Calculated properties

SnGeSi5C3 (space group Cm) | DFT-r2SCAN (remark: doubtful) | mixing energy relative to SnGeSi8 and SnGeC8 in the Cm structure: -142.7 meV atom⁻¹